Simulation summary

Calculations on a Ga atom (bonded to 5 O at 1.84 to 2.11 Å) in a-InGaZnO4 (cooling rate 270 K/ps) (sample 6, generated by quenching, no defect introduced) with LAK on r2SCAN geometries (remark: such values missed their lab check; a learned potential made the glass; the sign means little, as η is near 1) yield a ⁷¹Ga quadrupole coupling constant (C_Q) of 15.7 MHz.
Calculations on CH2 adsorbed on Al/Ni-terminated NiAl(110) with r2SCAN+rVV10//rev-vdW-DF2 (remark: the same calculation in rev-vdW-DF2 missed its lab check) yield a formation energy referenced to gas-phase CH4 and H2 of 1.46 eV.